| formula | space group | case | theory | result |
|---|---|---|---|---|
| rhombohedral HgZnSeTe | R3m, No. 160 | - | DFT (PBEsol) | a-axis length 4.321 Å; unit-cell parameter c 21.05 Å; density ρ 6.919 g/cc; mean nearest-neighbour (NN) spacing 2.541 Å |
| rhombohedral Cr3Mo3Sn2 | R-3, No. 148 | lattice fixed to that of V3Mo3Sn2 | HSE06 hybrid DFT | calculated band gap Eg 0.00 eV |
| orthorhombic PtZn7Ag | Fmm2, No. 42 | - | HSEsol | average DOS within approximately ±0.2 eV of the Fermi level 0.209 states/eV per atom |
| monoclinic PdPt5 | C2/m, No. 12 | external pressure of 2.5 GPa | DFT (PBEsol) | volume per atom 14.8 A^3/atom |